First-principles data

CaMgS2 (R-3m, #166) was studied in HSE06, where its calculated band gap equals 3.80 eV.
Within optPBE-vdW, SrAu2Te2 (P-3m1, #164) is found to have a volume of 31.3 Å³/atom.
Ag5In (R32, #155) was studied in PBEsol, where its resistivity times mean free path, ρλ (in the basal plane) equals 11.51 10⁻¹⁶ Ω m², its resistivity times mean free path, ρλ (along c) equals 10.06 10⁻¹⁶ Ω m², its Poisson's ratio (Hill average) equals 0.379, its longitudinal speed of sound in a polycrystal equals 3.777 km/s, its transverse speed of sound in a polycrystal equals 1.669 km/s and its elastic Debye temperature equals 216.8 K.
V3Cu (Cmmm, #65) (pressurized to 5 GPa) was studied in MS-B86bl, where its density of states within about 0.2 eV of the Fermi level equals 0.893 states/eV per atom and its mean Fermi velocity equals 3.360 10⁵ m/s.
ScLu3Zr2 (P-62m, #189) was studied in SevenNet-l3i5 (machine-learned potential), where its bulk modulus equals 65 GPa.
Ta2MnVPt4 (Cmmm, #65) was studied in PBEsol+SOC, where its density of states within about 0.4 eV of the Fermi level equals 0.746 states/eV per atom, its largest spin moment on one atom equals 2.802 μB and its largest orbital moment on one atom, in size equals 0.028 μB.
Within optB88-vdW, SrAgAsO4 (Cmcm, #63) is found to have a lowest optical phonon at the zone centre (negative if imaginary) of -39.32 cm⁻¹.
Zr2Sn2PtS10 (P-3m1, #164) (pressurized to 1.5 GPa) was studied in HSE06+D3(BJ), where its calculated band gap equals 0.87 eV.